| crystal | symmetry | method | calculated band gap [eV] |
|---|---|---|---|
| Au<sub>3</sub>SeTaTe<sub>3</sub> | R3m | PBEsol | 0.80 |
| anti-CdI2-type dititanium monoxide | P-3m1 | HSE12s | 0.00 |